- Cs5OsO6 [C2/m]: r²SCAN net magnetic moment μ 0.00 μB per atom
- La8PdGe2 [C2/m]: r²SCAN net magnetic moment μ 0.00 μB per atom
- cubic Fe4 Mg1 Zr1 [F-43m]: r²SCAN net magnetic moment μ 1.33 μB per atom
- trigonal Cl9 Cs3 Li2 Pu1 [P-3m1]: r2SCAN+U net magnetic moment μ 0.27 μB per atom
- V3InC2 [P63/mmc]: r²SCAN net magnetic moment μ 0.00 μB per atom
- rhombohedral N2 Na1 Ni1 O6 [R-3]: r2SCAN+U net magnetic moment μ 0.10 μB per atom
- LiTlPu2Te4 [Cm]: r2SCAN+rVV10 net magnetic moment μ 0.62 μB per atom
- La8GaSn2 [C2/m]: r²SCAN net magnetic moment μ 0.09 μB per atom
- monoclinic In3 Nb2 Ti4 [C2/m]: r²SCAN net magnetic moment μ 0.00 μB per atom
- Ta2VAu2 [I4/mmm]: r²SCAN net magnetic moment μ 0.00 μB per atom
- tetragonal Cr1 In1 Li2 O4 [I-4m2]: r2SCAN+U net magnetic moment μ 0.00 μB per atom
- TaVRu [P4/nmm]: r²SCAN net magnetic moment μ 0.12 μB per atom
- triclinic Cu6 F11 Mg1 O1 [P1]: r2SCAN+U net magnetic moment μ 0.00 μB per atom
- CsAgNpCl6 [Imma]: r2SCAN+U net magnetic moment μ 0.33 μB per atom
- monoclinic Fe1 Pd1 Sc4 [C2/c]: r²SCAN net magnetic moment μ 0.00 μB per atom
- orthorhombic Ce1 Pd2 Sn4 [Cmcm]: r²SCAN net magnetic moment μ 0.16 μB per atom
- tetragonal F8 Np1 Rb2 [I4/mmm]: r²SCAN net magnetic moment μ 0.09 μB per atom
- monoclinic As2 O8 Pb1 Pu1 [C2/m]: r²SCAN net magnetic moment μ 0.33 μB per atom
- Rb6NpO6 [R-3]: r2SCAN+U net magnetic moment μ 0.08 μB per atom
- rhombohedral Cr3 Li3 O8 Ti1 [R-3m]: r2SCAN+U net magnetic moment μ 0.00 μB per atom
- trigonal F9 Li2 Rb3 Sc1 [P-3m1]: r²SCAN net magnetic moment μ 0.07 μB per atom
- orthorhombic Mg1 Mn2 Sc6 [Immm]: r²SCAN net magnetic moment μ 0.00 μB per atom
- TaV2Se4S2 [P3m1]: r2SCAN+rVV10 net magnetic moment μ 0.08 μB per atom
- tetragonal Ca2 Ga3 Mn1 Pt4 [P-4m2]: r²SCAN net magnetic moment μ 0.00 μB per atom